compound & space group & method & result \\
\hline
monoclinic Cd$_{3}$Sn$_{3}$Se$_{5}$Te & C2/m & r²SCAN & atomic volume 25.9 Å³ per atom \\
cubic ScRuCuSn & F$\bar{4}$3m & GGA-PBEsol & ΔH$_{f}$ -0.37 eV atom⁻¹ \\